Calculated properties

Within r2SCAN meta-GGA, SrCa5O6 (space group C2/m) is found to have an elastic constant C11 of 213 GPa, an elastic constant C12 of 60.7 GPa, an elastic constant C13 of 62.8 GPa, an elastic constant C22 of 211 GPa, an elastic constant C23 of 62.5 GPa and an elastic constant C33 of 210 GPa.